[r²SCAN+rVV10//rev-vdW-DF2] Ti(CH₃)Cl₃* + H* -> Ti(CH₃)Cl₂* + HCl* on N/Ti-terminated TiN (100) (remark: the same calculation in rev-vdW-DF2 missed its lab check; freeing the products takes more than this barrier; the path's real top is probably higher; only an estimate, as no saddle converged; a reactant or product has no intact minimum): activation barrier from the separately adsorbed reactants = 2.46 eV